DFT results

## triclinic Sr₂CoPdO₆ (space group P1̄)
r²SCAN+U results
Bader partial charge averaged over Sr sites: 1.63 e
Bader partial charge averaged over Co sites: 1.75 e
Bader partial charge averaged over Pd sites: 1.56 e
Bader partial charge averaged over O sites: -1.10 e